At the r2SCAN level, an O atom (bonded to 1 In, 2 Ga and 1 Zn; 3.84 Å from the defect) at an O vacancy (charge +2; the missing O was bonded to 1 In, 1 Ga and 1 Zn; nearest metals In at 2.1 Å, Ga at 2.3 Å, Zn at 2.4 Å, In at 3.0 Å and In at 3.4 Å) in a-InGaZnO4 (remark: not checked against measurements; a learned potential made the glass; without the cell's charged background, about 0.2 eV higher per unit of positive charge; with the core hole its sign may differ) shows an O 1s binding energy shift in the initial-state approximation, relative to the O mean in the pristine film of 0.18 eV and an O 1s binding energy shift in the initial-state approximation, relative to the same atom without the defect of -0.01 eV.
According to BEEF-vdW on rev-vdW-DF2 geometries, an ordered monolayer of the carboxylic acid C3H6O2 (R-COOH → RCOO* + ½ H2, R = ethyl) on bare (110)-oriented tungsten surface (Γ = 4.04 molecules nm⁻², 2/cell) (remark: not checked against measurements) has an energy change per molecule on reaction of the gas with the uncoated surface (negative if energy is released) of -1.90 eV and a bare-substrate work function of 5.07 eV.
According to optB88-vdW//rev-vdW-DF2, the reaction Ru(CH2CHCHCH2)(PhEt)(g) + 14/5 N2H4(g) → Ru(s) + 4/5 PhEt(g) + 28/5 HCN(g) + 34/5 H2(g) (PhEt: ethylbenzene) (remark: this method missed its lab check, putting depositions too far uphill) has a reaction energy from total electronic energies of 4.98 eV, a thermodynamic driving force as ΔG of reaction at 200 °C, each gas at 1 bar of -3.21 eV, a thermodynamic driving force as ΔG of reaction at 300 °C, each gas at 1 bar of -4.54 eV and a thermodynamic driving force as ΔG of reaction at 400 °C, each gas at 1 bar of -5.89 eV.
According to PBEsol, polar o-HfO2 with 3.12% of the cations replaced by Mg and 1.56% of the O sites left vacant as compensation (one Hf31MgO63 quasi-random supercell as a single-domain (111) film, equibiaxial strain of 0%, Voigt axes set with 1 on the long axis and 3 on the polarization vector counted from the fluorite structure) (remark: not checked against measurements) has a stiffness coefficient C11 of 371 GPa, a stiffness coefficient C22 of 385 GPa, a stiffness coefficient C33 of 384 GPa, a stiffness coefficient C23 of 128 GPa, a stiffness coefficient C13 of 114 GPa and a stiffness coefficient C12 of 143 GPa.